Calculated properties

- V5Mo3 (space group Cmmm, no. 65): DFT (r2SCAN) (remark: metallic, and in good metals electrons carry most of the heat) electronic thermal conductivity by Wiedemann Franz at 300 K 52 W/(m K), bulk over shear modulus 3.80, longitudinal sound speed 6.13 km/s, transverse sound speed 2.71 km/s, mean sound speed 3.06 km/s, Debye temperature 377 K, minimum lattice thermal conductivity 1.1 W/(m K)
- C9H12O5 (space group P-1, no. 2): r2SCAN+rVV10 hole mass (along a) 7.0 m_e, hole mass (along b) 11 m_e